| crystal | system | theory | minimum N-Ru distance [angstrom] | Bader-analysis charge state of the nitrogen solute (negative = electrons gained) [e] | grain boundary expansion relative to the clean boundary, measured along the boundary normal [angstrom] |
|---|---|---|---|---|---|
| N solute at the (10-12)[1-210] STGB in hcp Ru | interstitial, 1.46 solute atoms per nm² | r²SCAN | 1.95 | -1.03 | 0.09 |